Simulation summary

SrMg2Bi2 (space group P-3m1) by r2SCAN -> bulk modulus B0 37 GPa
CsCaAs (space group P4/nmm, no. 129) by PBEsol -> bulk modulus B0 22 GPa
Ga3AlN3P (space group P3m1, no. 156) by HSE06 -> bulk modulus B0 151 GPa
ZrCo4Sn (space group F-43m, no. 216) by PBEsol -> bulk modulus B0 190 GPa